DFT results

wurtzite AlN (P63mc), Ga on Al's site next to S on N's site, charge 0, spin 1/2, about Cs symmetry, nucleus: Ga with 3 N at 1.96 to 1.97 Å, 1 S at 2.36 Å and 1 Al at 2.63 Å, part of the defect and with the most spin by HSE06 (remark: the isotropic part lacks core polarization) → smallest-magnitude principal value of the ⁶⁹Ga hyperfine tensor 1326 MHz, intermediate-magnitude principal value of the ⁶⁹Ga hyperfine tensor 1327 MHz, principal value of A(⁶⁹Ga) with the greatest magnitude 1563 MHz
gallium mononitride, Mg–Zn complex (Mg_Ga–Zn_Ga), charge -1, spin 1/2, about C1 symmetry, nucleus: Ga with 4 N at 1.92 to 1.96 Å, 3.64 Å from the atom with the most spin by HSE06 (remark: the isotropic part lacks core polarization) → smallest-magnitude principal value of the ⁶⁹Ga hyperfine tensor -21.3 MHz, intermediate-magnitude principal value of the ⁶⁹Ga hyperfine tensor -22.4 MHz, principal value of A(⁶⁹Ga) with the greatest magnitude -23.0 MHz
θ-aluminum(III) oxide (C2/m, monoclinic), Ga–Si complex (Ga_Al–Si_Al), charge 0, spin 1/2, on the Al site with 4 O at a mean 1.77 Å and the Al site with 4 O at a mean 1.77 Å, about C1 symmetry, nucleus: Ga with 4 O at 1.84 to 1.95 Å, part of the defect, 2.56 Å from the atom with the most spin by HSE06 (remark: this charge is never the stable one; the isotropic part lacks core polarization) → smallest-magnitude principal value of the ⁶⁹Ga hyperfine tensor 1611 MHz, intermediate-magnitude principal value of the ⁶⁹Ga hyperfine tensor 1617 MHz, principal value of A(⁶⁹Ga) with the greatest magnitude 1765 MHz
gallium monophosphide, Ga-site Tc, charge -1, spin 1/2, about C3v symmetry, nucleus: Ga with 4 P at 2.37 Å, 3.81 Å from the atom with the most spin, mean of 6 alike by HSE06 (remark: the isotropic part lacks core polarization) → smallest-magnitude principal value of the ⁶⁹Ga hyperfine tensor 24.2 MHz, intermediate-magnitude principal value of the ⁶⁹Ga hyperfine tensor 24.8 MHz, principal value of A(⁶⁹Ga) with the greatest magnitude 27.6 MHz
beta-gallium sesquioxide, Be–In complex (Be_Ga–In_Ga), charge 0, spin 1/2, on the Ga site with 4 O at a mean 1.84 Å and the Ga site with 6 O at a mean 2.00 Å, about C1 symmetry, nucleus: Ga with 6 O at 1.91 to 2.10 Å, 2.1 Å from the atom with the most spin by HSE06 (remark: the isotropic part lacks core polarization) → smallest-magnitude principal value of the ⁶⁹Ga hyperfine tensor -42.8 MHz, intermediate-magnitude principal value of the ⁶⁹Ga hyperfine tensor -43.4 MHz, principal value of A(⁶⁹Ga) with the greatest magnitude -44.7 MHz
gallium monoarsenide, C–vacancy complex (C_As–v_As), charge +1, spin 1/2, about Cs symmetry, nucleus: Ga with 3 As at 2.41 Å, 4.27 Å from the atom with the most spin, mean of 2 alike by HSE06 (remark: this charge is never the stable one; the isotropic part lacks core polarization) → smallest-magnitude principal value of the ⁶⁹Ga hyperfine tensor 11.3 MHz, intermediate-magnitude principal value of the ⁶⁹Ga hyperfine tensor 11.7 MHz, principal value of A(⁶⁹Ga) with the greatest magnitude 67.8 MHz